Simulation summary

crystal & symmetry & case & theory & result \\
\hline
ordered Sn$_{0.5}$Ge$_{0.5}$Te (10-1) surface & No. 6 & - & r2SCAN+rVV10 & specific surface energy 0.38 J m⁻² \\
Au$_{2}$Sb$_{3}$ (10-11) surface & No. 166 & - & r2SCAN+D4 & E$_{vac}$ − E$_{F}$ 4.86 eV \\
gamma-magnesium orthogermanate & - & tin interstitial defect (Sn$_{\mathrm{i}}$) & the study of a defect (r2SCAN, against HSE06's band edges) & ΔH$_{f}$ of the defect at E$_{F}$ = E$_{VBM}$ + E$_{g}$/2 in its most favorable growth limit 5.39 eV; formation energy of the interstitial with the Fermi level at midgap, referenced to the pure element 5.39 eV \\
ordered MoSe$_{0.5}$S$_{1.5}$ & No. 194 & - & r2SCAN+rVV10 & magnetic moment 0.00 μ_B/atom \\
Sc$_{5}$AsS$_{4}$ & No. 12 & - & r2SCAN+rVV10 & volumetric mass density 3.93 g/cm^3; energy relative to the most stable decomposition products 12 meV atom⁻¹; crystal binding energy relative to isolated atoms 5.68 eV per atom; DOS at the Fermi level 0.47 per eV per atom \\
Ti2Ni3Cu3 & R32 & - & r²SCAN & magnetic moment 0.00 μ_B/atom \\
La$_{3}$Ni$_{2}$Cu$_{3}$C & No. 63 & no spin & r²SCAN & mean atomic volume 18.8 Å³/atom \\
Mg$_{6}$AgGa$_{3}$ & No. 11 & - & r²SCAN & magnetic moment 0.00 μ_B/atom \\
BaZn$_{2}$Si$_{2}$O$_{7}$ & No. 63 & - & r²SCAN & shear modulus 30 GPa; E 81 GPa \\
NiGe(BO$_{3}$)$_{2}$ (10-14) surface & No. 148 & - & r2SCAN+U+rVV10 & specific surface energy 1.20 J m⁻² \\
altaite (lead telluride) & - & - & a fit to the RPA's screening (on r2SCAN's bands) & inverse screening length 1.15 Å⁻¹ \\
Mg2CdWO6 & P2_1, monoclinic & (012) surface plane & r²SCAN & specific surface energy 1.19 J m⁻² \\